Simulation summary

compound & method & remark & energy relative to the free gas (dissociated and chemisorbed) [eV] \\
\hline
one CH4 molecule on free-standing graphene with a six-atom hole (one ring) & HSE06-D3(BJ) on r²SCAN+rVV10 geometries & r2SCAN+rVV10 missed its lab check on the few such cases measured; one such state, which may not be the lowest & -8.72 \\